DFT results

According to BEEF-vdW, La2Ir3GaSi4 (space group P-4m2) (at 1.5 GPa) has a volume of 18.1 Å³ per atom.

According to r2SCAN, BiScNa2Se2S2 (space group P2/m, #10) (+1.5% isotropic strain within the (001) plane) has a volume of 24.0 Å³ per atom.